According to r2SCAN+rVV10, Sn4BiSb (#47) has a dip position in the reflection spectrum of 620 nm and a R at the reflectance dip of 79 %.